First-principles data

Q: What does r2SCAN meta-GGA give for F diffusion along the (112̄4)[11̄00] symmetric tilt grain boundary in hcp Ru (remark: this method missed its lab check)?
A: The energy of substitutional F relative to the lowest-energy F configuration there is 0.00 eV and the relative stability of the F interstitial (energy above the lowest-energy F state there) is 0.05 eV.

Task: estimate the DFT (PBEsol) result for diffusion of fluorine in bulk molybdenum (remark: the same calculation in r2SCAN missed its lab check).
Answer: energy of substitutional F relative to the lowest-energy F configuration there 0.00 eV and relative stability of the F interstitial (energy above the lowest-energy F state there) 0.41 eV